crystal  space group  system  method  remark  result
orthorhombic C3H5Br5NNb  Pna21  -  PET-MAD-S 1.6+D3(BJ) (machine-learned potential)  -  heat of formation -0.56 eV atom⁻¹
Pb2Zn2S3Se  R3m  -  r2SCAN  doubtful: the gap is so narrow that the bands may be inverted  hole effective mass m_h* harmonically averaged over directions 0.303 m_0
orthorhombic Co3 Fe2 Ni1 Pt2  Pmm2  -  PBEsol  -  density of electronic states g(E) within roughly 0.2 eV on either side of the Fermi level 0.938 states/eV per atom; spin polarisation near the Fermi level -60.07 %; highest spin moment of any atom 2.709 μ_B
rhombohedral Al5 Nb1  R32  -  PBEsol  without LO-TO splitting  highest-frequency Γ mode without LO–TO splitting 380 cm⁻¹
tetragonal Pt1 S1  P42/mmc  -  r2SCAN  -  lowest zone-center optical phonon frequency (negative if imaginary) 108.0 cm⁻¹
hexagonal C2 Mo1 Nb1  P-6m2  -  HSE06  -  lowest zone-center optical phonon frequency (negative if imaginary) 181.5 cm⁻¹
orthorhombic Ga1 N1 Nb3  Cmcm  -  HSEsol  -  density of electronic states g(E) within roughly 0.2 eV on either side of the Fermi level 0.389 states/eV per atom
rhombohedral C3 Hf1 Si1 Ti3  R3m  +0.5% uniaxial strain parallel to [0001]  r2SCAN  -  mean transverse strain ε_trans -0.095 %